Calculated properties

r2SCAN+rVV10 predicts that ThRuSe3 [Pnma] has a bulk modulus of 100 GPa.

r2SCAN gives YPS [P2<sub>1</sub>/m, No. 11] a bulk modulus of 86 GPa.

r2SCAN gives WC-type zirconium monotelluride a bulk modulus of 100 GPa.

r2SCAN gives Ga<sub>2</sub>K [Imma, No. 74] a bulk modulus of 27 GPa.